{"formula": "gaseous MoOCl(NEt2)", "case": "name: chloro(diethylamido)oxomolybdenum", "xc": "G0W0@ωB97X-D3(BJ)//ωB97X-D3(BJ)", "remark": "not checked against measurements; a ground state's spin is unsure", "ionisation energy of occupied level 13, counted from the highest, degenerate levels grouped [eV]": 12.8, "ionisation energy of occupied level 14, counted from the highest, degenerate levels grouped [eV]": 12.9, "ionisation energy of occupied level 15, counted from the highest, degenerate levels grouped [eV]": 13.3, "ionisation energy of occupied level 16, counted from the highest, degenerate levels grouped [eV]": 13.4, "ionisation energy of occupied level 17, counted from the highest, degenerate levels grouped [eV]": 13.4, "ionisation energy of occupied level 18, counted from the highest, degenerate levels grouped [eV]": 13.6}
{"formula": "[Cu(NH3)5(H2O)]³⁺ dissolved in water", "case": "octahedrally coordinated, triplet spin state", "xc": "ωB97M-V/SMD//B3LYP-D4 with no outer waters", "HOMO level [eV]": -10.940, "E_LUMO (possibly a diffuse state) [eV]": -2.828, "continuum solvation free energy ΔG_solv [kJ mol⁻¹]": -1848.3, "dipole moment (origin at the center of mass) [D]": 2.49}
{"formula": "SiO2/Si(001) (model 2)", "case": "Si dangling bond (backed by three Si, a centre of the Pb family) near the interface, 1.2 Å into the Si from interface 2, total charge 0, reaction: Si-H + NH3 → Si-NH2 + H2", "xc": "DFT-r2SCAN", "remark": "one path at one site in one model; the bonds that change differ from those named; not checked against measurements", "energy barrier from the initial state to the transition state [eV]": 1.99}
{"formula": "β-Ga2O3", "sg": "C2/m", "case": "V_{Ga}–Hf_{Ga} center, on Ga bonded to 4 O at 1.84 Å on average and Ga bonded to 4 O at 1.84 Å on average, magnetization 2 μB per cell at charge 0 and 1 μB per cell at charge -1", "xc": "DFT-HSE06", "remark": "it has rearranged away from the named sites; one charge is never the lowest (negative U)", "(0/-) thermodynamic transition level above the valence band edge [eV]": 1.90, "(0/-) thermodynamic transition level below the conduction band edge [eV]": 2.31}
{"formula": "6-cation-layer free-standing (10-10) slab of hexagonal wurtzite GaN (P63mc)", "case": "p(2×1), clean surfaces, 1 Y on Ga sites per 33 Å², dopants one cation layer below the surface", "xc": "one-shot HSE06 on r2SCAN+rVV10 orbitals and geometries", "remark": "the same calculation in r2SCAN+rVV10 missed its lab check", "yttrium segregation energy with respect to the slab center (negative values favor segregation) [eV per Y]": -0.210}
{"formula": "CH3C(O)CHC(CH2)O on η2-CuAl(001) with mixed Al/Cu termination (cell axes ordered b < c < a)", "xc": "r2SCAN+rVV10//rev-vdW-DF2", "remark": "the same calculation in rev-vdW-DF2 missed its lab check", "E_f [CH4(g)/H2O(g)/H2(g) reference] [eV]": 3.28}
{"formula": "SiO2 on strain-relaxed Si0.75Ge0.25(001)", "case": "Ge dangling bond (backed by three Si) (charge -1; 0.4 Å into the Si0.75Ge0.25 from the interface; nearest its centre are Ge at 0.0 Å, Si at 2.4 Å and Si at 2.4 Å) in a stack", "xc": "PBEsol on HSE06 geometries", "remark": "atoms' shifts narrowly missed their lab check; one small model of the interface; the alloy is an ordered stand-in", "initial-state contribution to the defect-induced Ge 2p binding-energy shift of an atom 0.0 Å from the defect's center [eV]": -1.24, "initial-state Si 2p BE shift due to the defect for the atom with the lower of 2 distinct values 2.4 Å from its center [eV]": -0.66, "defect-induced Si 2p BE shift without final-state effects (one atom 2.4 Å from the defect center, higher signed value of the 2 site types there) [eV]": -0.59, "initial-state contribution to the defect-induced Si 2p binding-energy shift of an atom 2.5 Å from the defect's center [eV]": -0.54, "initial-state contribution to the defect-induced O 1s binding-energy shift of an atom 3.2 Å from the defect's center [eV]": -0.38, "initial-state contribution to the defect-induced O 1s binding-energy shift of an atom 3.3 Å from the defect's center [eV]": -0.53}
{"formula": "Mo–ligand bond breaking in Mo(N(CH3)2)3* to form Mo(N(CH3)2)2* and N(CH3)2* on the Si-terminated Mo5Si3(110) slab", "xc": "rev-vdW-DF2", "remark": "this method missed its lab check", "activation energy (Ea) relative to the adsorbed reactant state [eV]": 0.05}
{"formula": "4H-SiC", "sg": "P63mc", "case": "Ir on Si's site, 4H polytype, hexagonal (h) Si site, charge +1", "xc": "PBEsol (partly with r2SCAN force constants) + T-matrix", "remark": "not checked against measurements; the defect's scattering is probably a little low; a charged defect's resonance can depend on the cell's size; from a small supercell, whose images affect the defect strongly; the force constants are rough", "lowest resonance frequency in phonon scattering from the phase shifts, including broad resonances [THz]": 3.2}
{"formula": "ZnO", "case": "V_{Zn}–In_{Zn} center, charge-state-specific ground-state geometry", "xc": "DD-r2SCAN", "remark": "not checked against measurements", "relaxation volume of the defect with charge 0 [Å³]": 6.4, "formation energy sensitivity to equibiaxial tensile strain in the (001) plane for the defect with charge 0, ∂E_form/∂ε [meV/%]": -151, "rate of change of the formation energy with uniaxial-stress tensile strain along [100], q = 0, lowest value over orientations [meV/%]": -44, "rate of change of the formation energy with uniaxial-stress tensile strain along [100], q = 0, highest value over orientations [meV/%]": -37}
{"formula": "cubic Ag", "sg": "Fm-3m", "case": "Te_Ag at the (111) CTB", "xc": "PBEsol on rescaled r2SCAN geometries (VASP)", "remark": "not checked against measurements", "E_seg at the site nearest the fault plane, negative for binding [eV]": -0.047}
{"formula": "amorphous oxide with a metal composition of In:Ga:Zn = 2:3:1", "case": "O atom (of a hydroxyl; neighbours In at 2.20 Å (which has 6 O), In at 2.22 Å (6 O); H at 0.974 Å; 0.97 Å from the defect) at interstitial H (charge +1; as a hydroxyl; nearest metals Ga at 2.6 Å, In at 2.7 Å, In at 2.7 Å, Zn at 3.2 Å and Ga at 3.2 Å)", "xc": "HSE06 on r2SCAN geometries", "remark": "such values missed their lab check; a learned potential made the glass; includes a lasting rearrangement of the glass; the sign means little, as η is near 1", "¹⁷O quadrupolar coupling constant C_Q [MHz]": -5.90, "electric field gradient asymmetry parameter": 0.95}
{"formula": "near-interfacial V_O defect with one S atom added, a-Al2O3 on a-In3GaZn2O8", "case": "d_int = 0.4 Å (in a-In3GaZn2O8, from interface #1)", "xc": "DFT-r2SCAN", "remark": "one site in one model; a lower structure may be missing; the passivant doesn't stay bonded at the defect; includes a wider rearrangement of the stack; an unsure charge correction; its depth differs with its charge; not checked against measurements", "binding energy of S relative to a free S atom (positive if bound), Fermi level at the VBM of amorphous In3GaZn2O8 [eV]": 6.40, "binding energy of S relative to a free S atom (positive if bound), Fermi level at midgap of amorphous In3GaZn2O8 [eV]": 4.04}
{"formula": "bare Al(111) slab", "case": "F atom (bonded to 2 Al of the surface; one of 2 alike) of the adsorbed product of the step WF5* → WF4* + F* (earlier: WF6 dissociates at its bond to F), θ = 0.91 nm⁻²", "xc": "PBEsol ΔSCF on r2SCAN+rVV10 geometries", "remark": "its lab check passed, but had no case like this; not fully relaxed in its magnetic state; may be in another magnetic state; the product may have lower forms", "F 1s BE (vs. EF, one-point calibration to experiment) [eV]": 685.94}
{"formula": "ordered In0.5Ga0.5As", "case": "recoil event initiated on the arsenic sublattice, zinc blende, CuAu-type order, NN shell 2 Ga + 2 In, N = 144 atoms, 0 K, recoil at ~3° to [-1-1-1] and 2° to the nearest bond, impact parameter 0.1 Å w.r.t. the In atom 2.6 Å ahead", "xc": "r2SCAN molecular dynamics", "remark": "not checked against measurements", "displacement threshold energy Ed for creating a stable defect of any kind [eV]": 11.4, "minimum recoil energy to create a vacancy–interstitial pair of either the recoiling atom or another atom [eV]": 11.4}
{"formula": "SOCl2 adsorbed on the Ir(111)(2×2)-O surface with O in fcc hollows at 1/4 ML", "case": "adsorbed as the whole molecule, 0.98 per square nanometre", "xc": "vdW-DF2", "remark": "not checked against measurements; at best metastable, as a reacted form is lower in r2SCAN+rVV10", "adsorption energy, defined as E(adsorbate/surface) − E(surface) − E(free adsorbate) [eV]": -0.60}
{"formula": "As on Ga's site with added H near the interface of Al2O3 on cation-terminated In0.5Ga0.5As(001)", "case": "0.6 Å from interface 1 into the In0.5Ga0.5As, whose upper (001) face is cation-terminated and abuts Al2O3", "xc": "DFT-HSE06", "remark": "one site in one model; the passivant doesn't stay bonded at the defect", "net magnetic moment (spin only) in charge state 0 [μB]": 1, "largest atomic Hirshfeld spin population, on As, charge state 0 [μB]": 0.48}
{"formula": "HfO2 (amorphous, 6.7 surface OH per nm²)", "case": "C atom (in C12H33HfN4; bonded to 3 H and N; one of 4 alike) of reacted Hf(NEtMe)4 (turned into C12H33HfN4 (with H from the slab, on O)), θ = 0.42 nm⁻²", "xc": "r2SCAN ΔSCF on r2SCAN+rVV10 geometries", "remark": "not checked against measurements; one small patch, and a learned potential made the glass; other products may be lower", "C 1s binding-energy shift relative to gas-phase Hf(NEtMe)4 (C bonded to 3 H and N), averaged over 4 atoms of this kind [eV]": -1.19, "initial-state term of the C 1s BE shift, ref. C bonded to 3 H and N in gaseous Hf(NEtMe)4 (average of 4 such atoms) [eV]": -0.34, "final-state effect on the carbon 1s binding-energy shift relative to carbon bonded to 3 H and N in gas-phase Hf(NEtMe)4, averaged over 4 such sites [eV]": -0.85}
{"formula": "clean p(2×2)-reconstructed Si0.5Ge0.5(100) surface with asymmetric dimers", "case": "C atom (in C8H13Pt; bonded to H and 2 C; C-C 1.37 to 1.45 Å) of reacted Pt(MeCp)Me3 (split into C8H13Pt (on Ge and Si) and CH3 (on Si)), θ = 0.82 nm⁻²", "xc": "PBEsol ΔSCF on r2SCAN+rVV10 geometries", "remark": "its lab check passed, but had no case like this; one random arrangement of the alloy; other products may be lower; less sure, as electrons probably drifted into a level that the hole pulls down", "binding energy Eb of the carbon 1s level with respect to the vacuum level of the surface without adsorbates (calibrated to one measured line) [eV]": 289.19}
{"formula": "Sn solute diffusion in the bcc Mo lattice", "xc": "DFT-PBEsol", "remark": "the same calculation in r2SCAN missed its lab check", "Sn–V pair migration energy (Mo sites) [eV]": 1.65}
{"formula": "the gas-phase silylation CoCl2 + SiH2Cl2 → Co(SiHCl2)Cl + HCl", "xc": "ωB97M-V//ωB97X-D3(BJ)", "Eckart-barrier tunneling enhancement factor at the highest saddle point at 100 °C": 1, "Eckart-barrier tunneling enhancement factor at the highest saddle point at 200 °C": 1, "Eckart-barrier tunneling enhancement factor at the highest saddle point at 300 °C": 1, "Eckart-barrier tunneling enhancement factor at the highest saddle point at 400 °C": 1}
{"formula": "tetragonal (P42/nmc) Hf0.75Zr0.25O2 with Al on 12.5% of the cation sites and compensating vacancies on 3.12% of the O sites", "case": "stress-free, one quasi-random Hf21Zr7Al4O62 cell", "xc": "HSE06 on r2SCAN+rVV10 geometries", "remark": "not checked against measurements; the tetragonal cell is distorted, and is tetragonal only on average", "calculated E_gap (counting any defect levels) [eV]": 5.61}
{"formula": "gaseous InMe(iBu)", "case": "name: isobutyl(methyl)indium", "xc": "binary-encounter-Bethe (BEB) theory on G0W0 levels//ωB97X-D3(BJ)", "remark": "this method missed its lab check", "total electron-impact ionization cross section at the peak [Å²]": 20.4}
{"formula": "Si4O5N2 on Si(001)", "case": "O atom (bonded to 3 Si at 1.75 to 1.85 Å; 0.1 Å from the defect's centre; 0.3 Å into the amorphous Si4O5N2 from the interface) at an N vacancy (charge +1; 0.4 Å into the amorphous Si4O5N2 from the interface) in a stack", "xc": "PBEsol ΔSCF on HSE06 geometries", "remark": "atoms' shifts narrowly missed their lab check; one small model of the interface; atoms move off their sites", "O 1s core-level shift with respect to the mean binding energy in the interior of a-Si4O5N2 without the defect [eV]": 1.16, "initial-state contribution to the O 1s core-level shift relative to the mean line position inside defect-free amorphous Si4O5N2 [eV]": 2.21, "final-state term in ΔEB(O 1s), taking the interior mean of the defect-free amorphous Si4O5N2 as zero [eV]": -1.05}
{"formula": "Ge(110) surface with all other sites capped by H", "case": "band of the Ge-P stretch of PH2 bonded to Ge (one mode per cell) at the reacting site after the step PH3(g) → PH2* + H* (at two bonded surface atoms (bare Ge and bare Ge)), A_cell = 1.4 nm²", "xc": "r2SCAN+rVV10", "remark": "not checked against measurements; the product may have lower forms", "per-cell infrared absorption intensity for light polarized normal to the surface [km/mol]": 1.0}
{"formula": "Si(100)-(2×1) bearing one H and one OH per dimer, with the OH groups lined up along one side of the row", "case": "etch step (*Si)2(*SiH)Si(OH) + HF(g) + HF(g) → (*Si)2SiF(OH) + *SiH2 + HF(g) (HF breaking the Si-Si dimer bond, with a second HF as the proton's relay), A = 1.18 nm² per surface cell", "xc": "transition-state theory on rev-vdW-DF2//r2SCAN+rVV10", "remark": "r2SCAN+rVV10 missed its lab check on barriers; a higher saddle may lie on the way; the surface is metastable, as it has a lower form", "log10 of the unimolecular rate constant in s⁻¹ at 25 °C, adsorbed state to transition state": -14.8, "log10 of the unimolecular rate constant in s⁻¹ at 250 °C, adsorbed state to transition state": -2.6, "log10 of the unimolecular rate constant in s⁻¹ at 600 °C, adsorbed state to transition state": 4.0}
{"formula": "reaction Ru(C2H5)Cp(CO)2* → Ru(C2H5)Cp(CO)* + CO* on Ru(10-15) precovered with 8.9 O per nm²", "case": "lateral cell area: 1.69 nm²", "xc": "rev-vdW-DF2", "remark": "this method missed its lab check on clean surfaces' barriers; the layer has a lower arrangement that the search missed; the barrier may be too high, as the path starts above the reactants' lowest state; the layer rearranges into a higher form than its reference, and a lower one may exist; the search may have missed a lower arrangement of the layer", "ETS − E(gas-phase reactant) [eV]": -1.24}
{"formula": "a-In-Ga-O (cation ratio In:Ga = 1:2)", "case": "O atom (bonded to 2 In and 1 Ga at 1.83 to 2.20 Å), quenched, defect-free, sample ID 3", "xc": "DFT-r2SCAN", "remark": "such values missed their lab check; a learned potential made the glass", "¹⁷O quadrupolar coupling constant C_Q [MHz]": 5.23, "electric field gradient asymmetry parameter": 0.23}
{"formula": "GaN", "case": "V_{Ga}–Sc_{Ga} center, charge -1, spin 1, about Cs symmetry, nucleus: Ga with 4 N at 1.92 to 1.95 Å, 1.92 Å from the atom with the most spin, mean of 2 alike", "xc": "DD-PBE0 on HSE06 geometries", "remark": "the isotropic part lacks core polarization", "A_iso(⁶⁹Ga) [MHz]": -49.3, "axial hyperfine coupling constant b of ⁶⁹Ga (with A∥ = a + 2b) [MHz]": 0.43}
{"formula": "bilayer of WSSe (S-W-Se from the bottom) on WSSe (Se-W-S from the bottom) sliding from AbA BcB to AbA CaC stacking", "case": "layers pressed together at 1 GPa, registry given from bottom to top, anions as capital letters", "xc": "rev-vdW-DF2", "remark": "the same calculation in r2SCAN+rVV10 missed its lab check; sensitive to the choice of valence shells", "shear domain-wall width w from the Frenkel-Kontorova (FK) model [nm]": 3.44}
{"formula": "wurtzite-structure ZnO with 25% of its cation sites occupied by Cd", "case": "(0001)-oriented film at -1% epitaxial strain, biaxial, one Zn36Cd12O48 special quasirandom structure, uniform switching through the hexagonal layered (h-BN-type) phase", "xc": "DFT-r2SCAN", "remark": "not checked against measurements", "ΔEsw (switching barrier) [meV per formula unit]": 269.8, "total energy change on polarization reversal with the dopant configuration frozen [meV per formula unit]": 0.9, "spontaneous polarization Ps (half the switched charge along c) [μC/cm²]": 83.1}
{"formula": "(001)-oriented polar orthorhombic Hf0.5Zr0.5O2 (space group Pca2_1) between short-circuited (110)-oriented molybdenum electrodes", "case": "8 cation planes thick, ordered alloy, bcc Mo strained to fit the film, abrupt single-domain model, polarization counted from cubic fluorite, with Ti in place of all the outermost cations at its top interface, at the bottom electrode", "xc": "TASK on r2SCAN+rVV10 geometries", "remark": "the same calculation in r2SCAN+rVV10 missed its lab check; includes any change in the interface's bonding", "electron barrier change ΔΦn upon polarization switching (away from the electrode minus toward it) [eV]": 0.07}